According to r2SCAN+U, Mn2V3O8 in R-3 has a volume of 11.5 Å³ per atom. At the r²SCAN level, Mn2Rh5AlB2 in P4/mbm shows a largest atomic magnetic moment of 4.07 μ_B, a saturation magnetic polarisation J_s of 0.00 T, an absolute DOS spin polarization at E_F of 0.0 % and a magnetic energy difference ΔE = E_other − E_FM (lowest-energy other order) of -80.6 meV per magnetic atom.